Calculated properties

At the ωB97X-D3(BJ) level, the formation of PtCl(CO)2 and SiH3Cl from PtCl2(CO)2 and SiH3 via gas-phase abstraction shows a ΔS$_r$(T = 298 K, P = 1 bar) of 25.5 J/(mol K) and a vibrational zero-point term in Δ$_r$H of 4.7 kJ mol⁻¹.
At the one-shot HSE06 on r²SCAN+rVV10 orbitals and geometries level, a freestanding rutile-type GeO$_2$ (P42/mnm) nanosheet with (101) faces and a thickness of 6 cation layers (2×1 slab, coverage of 1 H$_2$O per 46 Å² on each face) (remark: the same calculation in r2SCAN+rVV10 missed its lab check) shows a specific surface energy (mean of both faces, relative to the crystal and free H2O at 0 K) of 1.16 J m-2 and a ΔE$_{ads}$ per H$_2$O vs. the bare slab (exothermic if negative) of -1.279 eV.
At the ωB97M-V//r²SCAN+rVV10 level, the reaction O-H* + PH3 → O-PH2* + H2 on NH$_2$/OH/NH-terminated amorphous Si$_2$N$_2$O (1.7, 3.4 and 3.4 groups/nm², respectively) (simulation cell cross-section 1.18 nm²) (remark: not checked against measurements; its edge-sharing tetrahedra may be unusually reactive; one patch of a glass that a learned potential made; the slab has a lower form) shows a reaction energy from the separated reactants to the separated products of 0.15 eV.
At the transition-state theory on ωB97M-V//r²SCAN+rVV10 level, (tert-butylimido)tris(dimethylamido)tantalum adsorbed on a full inhibitor layer of (dimethylamino)trimethylsilane (bound by SiMe3(NMe2) + H* → SiC3H9* + C2H7N; 0.7 per nm²) on methylated a-SiO$_2$ representing SiOCH, with surface densities of 2.8 nm⁻² for Si-CH$_3$ and 1.4 nm⁻² for OH (1.45 nm² supercell, gas pressure 10 Pa) (remark: not checked against measurements; one patch of a glass that a learned potential made; the slab may have a lower form; with estimated vibrations) shows a log10(θ) at adsorption-desorption equilibrium for the intact molecule, 250 °C, reactions ignored of -6.5.
At the optB88-vdW//r²SCAN+rVV10 level, the reaction PhNMe2 → C8H10N* + H* (by C-H scission; PhNMe2 = N,N-dimethylaniline) on bare Mo(110) (1.12 nm² cell) (remark: not checked against measurements) shows a final-state energy with products adsorbed, relative to reactants at infinite separation of -3.53 eV.
At the rev-vdW-DF2//r²SCAN+rVV10 level, N$_2$O on 4H-SiC(0001) terminated by one H atom per surface Si atom (molecular adsorption, coverage 1.02 nm⁻²) (remark: not checked against measurements; at best metastable, as a reacted form is lower in r2SCAN+rVV10) shows a binding energy to the surface (negative if bound) of -0.12 eV.
According to LAK on r²SCAN geometries, an In atom (bonded to 5 O and 1 H; to 6 O without the defect; 1.94 Å from the defect) at an O vacancy holding one H (charge -1; as H on metal; the missing O was bonded to 1 In and 2 Ga; nearest metals Ga at 1.8 Å, In at 2.0 Å, Ga at 2.7 Å, Ga at 3.0 Å and Ga at 3.5 Å) in In-Ga-O in the amorphous phase (In:Ga at. ratio 3:1) (remark: such values missed their lab check, which had only other elements; a learned potential made the glass; it may ionize in a larger cell; metals trap two of the electrons, and in HSE06 such forms are almost never as stable as charge +1) has an indium-115 quadrupolar coupling C_Q of -118 MHz.
At the ωB97M(2)//PBE0-D3(BJ) level, the gas-phase reaction LaCp3(C2H4) → LaCp3 + C2H4 (remark: not checked against measurements) shows a bond-breaking enthalpy at 298 K of 36.4 kJ mol⁻¹.
According to PBEsol on r²SCAN+rVV10 geometries, a freestanding (100)-oriented tetragonal ZrO$_2$ (P42/nmc) thin film with a thickness of 8 cation layers (planes indexed using lattice constants 3.6, 3.6, 5.2 Å, after adsorption of 3 NH$_3$ on each face of the 37 Å² cell) (remark: not checked against measurements; some molecules are loosely bound and turn easily; sensitive to the arrangement of H) has an abs(E$_{vac}$(top face) − E$_{vac}$(bottom face)) of 0.02 eV.
At the LC-ωPBE-D3(BJ)/SMD//B3LYP-D4 level, the aqueous oxidation of the Si-Si bond of SiH(SiH3)2-SiH3 (a cluster model of silicon) by peracetic acid (3 further explicit waters, etchant at 1 mol/L, one-step oxidation) (remark: this method missed its lab check) shows a Gibbs free energy of activation ΔG‡ at 25 °C for the greatest climb from the reactants or any previously reached minimum of 125.2 kJ mol⁻¹ and a log10 of the Eyring rate constant per bond (s⁻¹) at 25 °C and 1 M etchant of -9.1.
According to r²SCAN+rVV10, Nd-doped anatase TiO$_2$ with 2 Nd substituting for Ti and 1 oxygen vacancy per 8 formula units (relaxed to zero stress, lowest-energy configuration sampled, SG P1) (remark: not checked against measurements; the anatase cell is probably only metastable; the anatase cell is partly reconstructed) has an average Ti bond length of 1.881 Å, an effective coordination number (ECN) of titanium of 4.7, an average Nd bond length of 2.390 Å and an effective coordination number (ECN) of neodymium of 6.3.
At the DFT-r2SCAN level, B31 rhodium monosilicide (geometry optimized at the r²SCAN level, axis convention b < a < c) shows an a-axis ρ₀λ figure of merit in the constant-mean-free-path approximation of 109 ×10⁻¹⁶ Ω m², a ρ₀λ product along b (constant mean free path approximation) of 15.8 ×10⁻¹⁶ Ω m², a ρ₀λ product along c (constant mean free path approximation) of 30.6 ×10⁻¹⁶ Ω m² and a resistivity × mean free path (constant MFP, based on direction-averaged conductivity) of 28.6 ×10⁻¹⁶ Ω m².
According to r²SCAN ΔSCF on r²SCAN+rVV10 geometries, a C atom (bonded to 3 H and C; one of 2 alike) of intact adsorbed acetylacetone (enol) on bare monoclinic-phase HfO$_2$ (001) substrate (coverage 0.95 × 10¹⁴ cm⁻²) (remark: its lab check passed, but had no case like this; the surface is metastable, as it has a lower form; at best metastable, as a reacted form is lower; a bond of the surface opens) has a C 1s core-electron binding energy (CEBE) from the adsorbate-free substrate's vacuum level on a scale anchored to one measured line of 290.08 eV.
According to DFT-r2SCAN, a Ga atom (neighbours O at 1.81, 1.84, 1.86 and 1.87 Å; nearest metal Ga at 3.11 Å; 4.71 Å from the defect) at an O vacancy holding one H (charge 0; as H on metal; the missing O was bonded to 2 Ga and 1 Zn; nearest metals Ga at 1.6 Å, Ga at 1.9 Å, Zn at 2.2 Å, Ga at 3.2 Å and Ga at 3.3 Å) in a-InGaZnO (In:Ga:Zn = 1:3:2) (remark: a learned potential made the glass; this form is never the stable one in HSE06) has a site-projected s spin magnetisation (PAW sphere) of 0.003 electrons, a n$_p$↑ − n$_p$↓ within the atomic PAW sphere of 0.002 electrons and a d contribution to the atomic spin moment inside the PAW sphere of 0.001 electrons.
According to DFT-HSE06, a Si atom (bonded to 1 O at 1.66 Å and 2 Si at 2.34 Å; 0.0 Å from the defect's centre; 0.5 Å into the Si from the Si/SiO2 interface at the channel's upper face) at a Si dangling bond (backed by two Si and one O) (charge 0; spin moment 1 μB; 0.5 Å into the Si from the Si/SiO2 interface at the channel's upper face) in a stack of lanthanum-doped HfO$_2$/SiO$_2$ on (001) silicon (remark: one small model of the interface) has a q_Si (IAO, ground state) of 0.53 e.
At the r²SCAN+rVV10 level, the reaction SiMe2(NMe2)2 → SiMe2(NMe2)* + NMe2* (SiMe2(NMe2)2 = bis(dimethylamino)dimethylsilane) on amorphous WO3 with 4.1 OH per nm² (a model of tungsten's native oxide) (1.46 nm² cell) (remark: not checked against measurements; one patch of a glass that a learned potential made) shows a final-state energy with products adsorbed, relative to reactants at infinite separation of -1.65 eV.
At the ωB97M-V//PBE0-D3(BJ) level, the gas-phase reaction MgEt2 + NH3 → MgEt(NH2) + C2H6 (remark: not checked against measurements; the barrier from the reactants' complex may be much higher) shows a H$_{TS}$ − ΣH(separated reactants) at 298 K, one step of 8.0 kJ mol⁻¹, a single-step activation free energy from separated reactants at 298 K and 1 bar of 51 kJ mol⁻¹, a single-step activation free energy from separated reactants at 500 K and 1 bar of 81 kJ mol⁻¹ and a single-step activation free energy from separated reactants at 700 K and 1 bar of 111 kJ mol⁻¹.
According to r²SCAN-D4//ωB97X-D3(BJ), gaseous PdF2 (name: palladium difluoride) (remark: not checked against measurements; a ground state's spin is unsure; an electronic state is unsure) has an EA (vertical) of 2.97 eV.
At the r²SCAN with semicore states level, an O atom (bonded to 2 Ga and 2 Zn at 1.86 to 2.27 Å) in low-density amorphous InGaZnO$_4$ (5.24 g/cm³) (defect-free, melt-quenched sample 7) (remark: such values missed their lab check; a learned potential made the glass) shows a ¹⁷O quadrupole coupling C_Q (eQV_zz/h) of 3.12 MHz.
According to DD-RSH-CAM, Ba on In's site in bixbyite In2O3 [Ia-3] (on the 8a site with 6 O neighbours at a mean 2.18 Å) (remark: a lower state may be missing; a charge may not be stable; this method missed its lab check on levels) has a zero-phonon energy for electron capture at a centre of charge 0 of 1.92 eV, an E$_{rel}$ (e⁻ capture at q = 0) of 1.35 eV, an average vibrational quantum for electron capture by a centre of charge 0 of 44 meV, a lower bound on the Huang–Rhys factor S for electron capture in charge state 0 of 30.6 and a classical electron capture barrier ΔE$_b$ (initial charge 0) of 0.06 eV.
At the rev-vdW-DF2 level, the SiH$_3$ adlayer on the Si-terminated C54 TiSi$_2$(111) surface (cell cross-section 1.36 nm^2) (remark: the surface itself rearranges; lies above a mixture of thinner and denser layers in rev-vdW-DF2) shows a work function for an areal density of 7.3 adsorbates per nm² of 4.49 eV and a mean Bader charge per adsorbate at 7.3 per nm² of -0.15 e.
At the B2GP-PLYP-D3(BJ)//ωB97X-D3(BJ) level, the gas-phase dissociation TaCl3(OEt) → TaCl2(OEt) + Cl (remark: not checked against measurements) shows a BDE at 0 K of 4.33 eV.
According to PBE0-D3(BJ)//ωB97X-D3(BJ), the gas-phase dissociative ionization e⁻ + SbO2Cl → SbOCl⁺ + O + 2 e⁻ (remark: not checked against measurements) has a thermodynamic energy threshold E$_{thr}$ at 0 K of 11.92 eV.
At the optB88-vdW//r²SCAN+rVV10 level, the reaction Hf(NO3)4 → HfN4O12* (with its ring open) at a full inhibitor layer of aniline (bound by aniline → C6H6N* + ½ H2; 1.9 per nm²) on bare Ru(0001) slab (simulation cell cross-section 1.57 nm²) (remark: not checked against measurements) shows a final-state energy with products adsorbed, relative to reactants at infinite separation of -4.68 eV.
According to RPBE + defect scattering theory, the point defect $\mathrm{V_{Zr}}$ in Al$_3$Zr$_4$ [P6/mmm] (Zr 2e site) (remark: not checked against measurements) has an average residual resistivity per at.% over crystal directions, dilute limit of 37.1 μΩ cm per at.%.
According to rev-vdW-DF2, the band of the rock of SiH3 bonded to Si (2 modes per cell) at the reacting site after the step Si2H6(g) → Si2H5* + H* (at the two atoms of one dimer (bare Si and bare Si)) on otherwise H-terminated Si(001)-2×1 (supercell cross-section 2.4 nm²) (remark: the product may have lower forms) has an intensity-weighted band centre (harmonic) of 492 1/cm.
At the DD-RSH-CAM level, the point defect $\mathrm{Ta_{Al}}$ in α-aluminum(III) oxide [R-3c] (remark: a further charge may be stable) shows a highest stable charge state of 2 e.
At the HSE06-D3(BJ) on r²SCAN+rVV10 geometries level, 4-layer WSe$_2$ with AbA BcB CaC AbA stacking (anion positions in capital letters, lowest atomic plane first) (remark: not checked against measurements) shows a ΔV (top vacuum − bottom vacuum) of -135.1 mV and a vertical 2D polarization (up is positive) of -1.196 pC/m.
At the r²SCAN+rVV10 level, the reaction HfCl4 → HfCl3* + Cl* at a full inhibitor layer of butylphosphonic acid (bound by BuPO3H2 → PC4H10O3* + ½ H2; 5.4 per nm²), less one molecule per cell, on bare W(110) slab (simulation cell cross-section 1.48 nm²) (remark: not checked against measurements; the inhibitors move aside, over an unknown barrier; the reference layer relaxed to a lower form; the top may be a constrained point on the way into the layer) shows a ΔE$_{TS}$ (vs. separated reactants) of 0.37 eV and a shift of the transition-state energy by the inhibitor, inhibited less uninhibited surface, each at its best site of 3.39 eV.
According to optB86b-vdW, a bilayer of WSSe (Se-W-S from the bottom) on WSSe (S-W-Se from the bottom) in AbA CbC stacking (sites lettered from the bottom, anions in capitals) (remark: not checked against measurements; sensitive to the choice of valence shells) has an energy difference ΔE with respect to the AbA BaB stacking order of 29.08 meV per unit cell and a perpendicular distance between facing atomic planes of neighbouring layers of 3.377 Å.
According to TASK on r²SCAN geometries, the (0001) intrinsic stacking fault with ...ABABCACA... stacking in CdS (cadmium monosulfide) [P6$_3$mc] (normal strain of +3% across the plane (positive = tensile), σ$_⊥$ held at the resulting value and its work included, one per 49 Å in a periodic cell) (remark: not checked against measurements) has a calculated bandgap narrowing of 0.022 eV, a VBM shift relative to the perfect crystal of 0.006 eV and a conduction band minimum relative to that of the pristine bulk of -0.016 eV.
According to harmonic transition-state theory on RPBE//rev-vdW-DF2, the surface reaction Rh(cyclo[CCHCHCHCH])(CO)$_2$_ads → Rh(CO)$_2$_ads + cyclo[CCHCHCHCH]_ads on Rh(211) (remark: the saddle has no imaginary mode on a rigid slab; the barrier may be too low, as DFT didn't follow the whole path) has a log10(k$_1$/s⁻¹), forward step, T = 200 °C of 4.3, a log10(k$_1$/s⁻¹), forward step, T = 300 °C of 5.8, a log10(k$_1$/s⁻¹), forward step, T = 400 °C of 6.8 and a log10 k$_b$ (s⁻¹ per site, unit coverages) at 300 °C of 5.7.